When NiAs-type TiAs (11-20) (P6_3/mmc, No. 194) (5.4-Å-thick slab) is calculated with LDA (remark: doubtful: it includes the strain energy of another functional's geometry), the specific surface energy is 1.84 J m-2.
We ran PBE on ZnCd3Sn2O8 (Pm, No. 6) (remark: doubtful: it includes the strain energy of another functional's geometry) and found that its mixing energy relative to Cd2SnO4 and Zn2SnO4 in the Pbam structure is 21.86 meV/atom.
We ran CHGNet 0.3.0 (machine-learned potential) on the (10-10) surface of HfFeGe (P-62m) (5.6 Å film) and found that its specific surface energy is 1.60 J m-2.
When TiNiGe (0 1 0) (Pnma, No. 62) (5.6-Å-thick slab) is calculated with LDA (remark: doubtful: it includes the strain energy of another functional's geometry), the specific surface energy is 2.63 J m-2.
When a neutral Pb-on-Eu antisite in EuPbTe2 (R-3m) (28-atom cell) is calculated with PBEsol, the total magnetization of the cell is 42 μB and the maximum atom-resolved spin moment is 7.041 μB.
We ran PET-MAD-S 1.6 (machine-learned potential) on Cd4Hg2SeSTe4 (C2, No. 5) and found that its isotropic aggregate VS is 1.440 km s⁻¹ and its θD^el is 151.1 K.
When Sc4PdPt3Sb4 (P-43m, No. 215) is calculated with PBE (remark: doubtful: it includes the strain energy of another functional's geometry), the formation energy per atom is -1.07 eV atom⁻¹.
When Ga0.75Al0.25As (alloy, F-43m) is measured, the band gap is 1.81 eV (film, 300 K, direct, reflectivity). We ran r2SCAN0 on a neutral Al-on-Ga antisite defect (Al(Ga)) (site 1 of 3) in ordered Ga0.75Al0.25As (P3m1, No. 156) (32-site supercell) and found that its calculated maximum gap around the Fermi energy is 2.477 eV and its calculated HOMO-LUMO gap is 2.477 eV.
We ran r²SCAN on Al2Ga4P3As3 (P1, No. 1) and found that its calculated maximum gap around the Fermi energy is 1.728 eV and its calculated HOMO-LUMO gap is 1.728 eV.
When a neutral Mo vacancy in NbMoS2Se2 (P-6m2) (24-atom cell, from the pure elements) is calculated with r2SCAN+D3(BJ), the formation energy E_f is 5.50 eV.
We ran PBE on CuAs2 (1 0 0) (Pnnm, No. 58) (11.9-Å-thick slab) and found that its mean nearest-neighbour distance is 2.389 Å, its geometric slab thickness excluding atomic radii is 10.96 Å and its separation of the closest pair of atoms is 2.299 Å.
We ran PBEsol on the (0 0 1) face of clinosafflorite (CoAs2) (8.0-Å-thick slab) and found that its electron work function is 4.97 eV.